Simulation summary

Neutral antisite Al on the Ir sublattice (Al_Ir) in Ir3Al in Pm-3m, no. 221 (32-atom cell) was studied in rev-vdW-DF2, where its density of states within about 0.4 eV of the Fermi energy equals 0.930 states/eV per atom. Within PBE+D3(BJ), a neutral vacant Zr site (Va_Zr) (next to 6 Se) in Zr2Pt3S3Se7 in P3m1, no. 156 (45-atom cell, from the pure elements) is found to have an E_f of 6.95 eV. Neutral antisite Cu on the Al sublattice (Cu_Al) in PtCuAl4 in I422, no. 97 (24-atom cell) was studied in PBEsol, where its average displacement of first-nearest-neighbor atoms away from the defect site equals -0.024 angstrom and its maximum host-atom displacement equals 0.141 angstrom. A Bi substitutional on Sn (Bi_Sn) (site 4 of 5) in ordered Si0.5Sn0.5 in R3m, no. 160 (20% Bi) was studied in r2SCAN (remark: doubtful), where its density of states within about 0.4 eV of the Fermi energy equals 0.307 states/eV per atom. ordered Cd0.5Hg0.5Te in Cm, no. 8 was studied in r2SCAN, where its bulk elastic modulus equals 40 GPa. the (10-10) ordered Sn0.5Ge0.5 surface in P63mc, no. 186 (7.5 Å film, hydrogen-capped) was studied in PET-OMat-S (machine-learned potential), where its surface energy γ relative to the bulk crystal and gas-phase H2 equals 0.302 J/m2. A sheet of W2MoS4Se2 in Cm (2 layers) was studied in HSE06@PBE, where its calculated electronic band gap equals 1.66 eV. Within MACE-MPA-0 (machine-learned potential), the (001) Ta2WSi6 surface in C222, no. 21 (13.1 Å film) is found to have a γ_surf of 2.05 J/m2. A neutral O vacancy (4-fold site) in SrIrO3 in Cmcm (30-atom cell, from the pure elements) was studied in r²SCAN+rVV10 (remark: doubtful: it includes the strain energy of another functional's geometry), where its E_f equals 4.04 eV. hexagonal Mg2Ni was studied in PBEsol, where its calculated electronic band gap equals 0.00 eV. A 2D sheet of La2O2Bi2SeS3 was studied in PBE (remark: doubtful: the cell and its end members may not have kept one structure), where its ΔE_mix vs. isostructural 2D LaOBiS2 and 2D LaOBiSe2 equals 14.43 meV per atom. Within BLYP, a neutral vacant Zn site (Va_Zn) in L21 AuAgZn2 (32-atom cell) is found to have a density of states within about 0.4 eV of the Fermi energy of 0.248 states/eV per atom.